{"compound": "Na2KBN2", "space_group": "I4/mmm", "method": "AMSET (r2SCAN's bands fitted to HSE06's, with spin-orbit coupling)", "mobility with 10¹⁹ holes per cm³ at 300 K by AMSET [cm²/(V s)]": 2, "rate at which polar phonons scatter holes in the pure crystal at 300 K [per ps]": 466.0, "share of polar phonons in the pure crystal's scattering of holes at 300 K [%]": 94}